| crystal | case | theory | remark | result |
|---|---|---|---|---|
| amorphous indium zinc oxide with an atomic In:Zn ratio of 1:1 | O atom (of those within 4 Å) whose 1s level changes most at an O vacancy (charge 0) | LAK on r2SCAN geometries | such values missed their lab check; a learned potential made the glass; some sites may ionize in a larger cell; some sites aren't minima in HSE06; some sites include a lasting rearrangement of the glass | size of the quadrupole coupling C_Q of ¹⁷O (mean over the 7 sites where it's bonded to 1 In and 3 Zn) 1.99 MHz |
| amorphous indium zinc oxide with an atomic In:Zn ratio of 1:3 | O atom (of those within 4 Å) whose 1s level changes most at an O vacancy holding two H (charge 0) | r²SCAN | such values missed their lab check; a learned potential made the glass; some sites include a lasting rearrangement of the glass | size of the quadrupole coupling C_Q of ¹⁷O (mean over 7 sites) 3.72 MHz; size of the quadrupole coupling C_Q of ¹⁷O (lowest of 7 sites) 0.94 MHz; size of the quadrupole coupling C_Q of ¹⁷O (highest of 7 sites) 5.14 MHz; scatter (1σ) of the size of the quadrupole coupling C_Q of ¹⁷O (over 7 sites) 1.51 MHz |
| amorphous indium gallium oxide with an atomic In:Ga ratio of 1:5 | hydroxyl's O at interstitial H (charge -1; with two electrons trapped on metals) | LAK on r2SCAN geometries | such values missed their lab check; a learned potential made the glass; some sites may ionize in a larger cell; some sites aren't minima in HSE06; most sites include a lasting rearrangement of the glass; most sites are probably less stable than at charge +1 | size of the quadrupole coupling C_Q of ¹⁷O (mean over 33 sites) 6.17 MHz; size of the quadrupole coupling C_Q of ¹⁷O (lowest of 33 sites) 4.32 MHz; size of the quadrupole coupling C_Q of ¹⁷O (highest of 33 sites) 7.52 MHz; scatter (1σ) of the size of the quadrupole coupling C_Q of ¹⁷O (over 33 sites) 0.79 MHz; size of the quadrupole coupling C_Q of ¹⁷O (mean over the 11 sites where it's bonded to 2 Ga) 6.19 MHz; size of the quadrupole coupling C_Q of ¹⁷O (mean over the 4 sites where it's bonded to 3 Ga) 6.03 MHz |
| amorphous In-Ga oxide (In:Ga = 1:1) | O atom (of those within 4 Å) whose 1s level changes most at an O vacancy holding one H (charge -1; with two electrons trapped on metals) | HSE06 on r2SCAN geometries | such values missed their lab check; a learned potential made the glass; some sites may ionize in a larger cell; some sites aren't minima in HSE06; some sites include a lasting rearrangement of the glass; most sites are probably less stable than at charge +1 | size of the quadrupole coupling C_Q of ¹⁷O (mean over 33 sites) 4.02 MHz; size of the quadrupole coupling C_Q of ¹⁷O (lowest of 33 sites) 1.66 MHz; size of the quadrupole coupling C_Q of ¹⁷O (highest of 33 sites) 6.04 MHz; scatter (1σ) of the size of the quadrupole coupling C_Q of ¹⁷O (over 33 sites) 1.29 MHz; size of the quadrupole coupling C_Q of ¹⁷O (mean over the 10 sites where it's bonded to 2 In and 1 Ga) 4.61 MHz; size of the quadrupole coupling C_Q of ¹⁷O (mean over the 4 sites where it's bonded to 3 In) 4.28 MHz |